## a-SiO2 with an OH site density of 4.1 sites/nm², reaction O-[C3H9Si]* + HfCl4 → O-HfCl3* + [C3H9Si]Cl at a full inhibitor layer of (dimethylamino)trimethylsilane (bound by SiMe3(NMe2) + H* → SiC3H9* + C2H7N; 2.8 per nm²), less one molecule per cell,, 1.45 nm² cell, gas at 10 Pa
transition-state theory on HSE06-D3(BJ)//r2SCAN+rVV10 results
remark: not checked against measurements; one patch of a glass that a learned potential made; the slab has a lower form; with estimated vibrations
log10 of the rate constant from the adsorbed state in s⁻¹ at 250 °C: -3.4

## ZnInGaO4 (indium gallium zinc oxide) (R3m, no. 160), substitutional calcium impurity at the gallium site
r2SCAN results
number of unpaired electrons per defect of charge 0: 1
number of unpaired electrons per defect of charge -1: 0.0